We ran DFT (r2SCAN) on Sc$_{4}$Ge$_{2}$C (space group I4/mmm, tetragonal) and found that its formation energy is -0.9 eV atom⁻¹. We ran DFT (r2SCAN) on Ca$_{5}$Pd$_{6}$Si$_{6}$ (space group Im$\bar{3}$m, cubic) and found that its formation energy is -0.8 eV atom⁻¹.